{"compound": "amorphous In-Ga-Zn-O (In:Ga:Zn = 3:2:1)", "system": "Zn atom (bonded to 4 O; 3.70 Å from the defect) at interstitial H (charge -1; as H on metal; nearest metals In at 1.8 Å, Ga at 2.5 Å, Zn at 2.7 Å, In at 3.0 Å and Ga at 3.1 Å)", "method": "r2SCAN", "remark": "such values missed their lab check; a learned potential made the glass; usually not the lowest form at this charge", "zinc-67 quadrupolar coupling C_Q [MHz]": 30.9, "electric field gradient asymmetry parameter": 0.47}